DFT results

According to DFT (r2SCAN), trigonal Rb₃Y(AsO₄)₂ in P3̄m1, #164 has a hole mass (in the ab plane) of 10 m_e and a hole mass (along c) of 5.2 m_e. According to DFT (r2SCAN), monoclinic barium indium vanadium oxide (Ba₂InV₃O₁₁) in P2₁/c, #14 has a hole mass (along b) of 3.6 m_e and a hole mass (along c) of 28 m_e. According to DFT (r2SCAN), hexagonal barium strontium ruthenium oxide (Ba₄SrRu₃O₁₂) in P6₃mc, #186 has a hole mass (in the ab plane) of 5.1 m_e and a hole mass (along c) of 4.4 m_e. According to r2SCAN+U, monoclinic MnW(PO₄)₂ in P2₁/m, #11 has a hole mass (along a) of 3.4 m_e, a hole mass (along b) of 5.5 m_e and a hole mass (normal to the ab plane) of 37 m_e.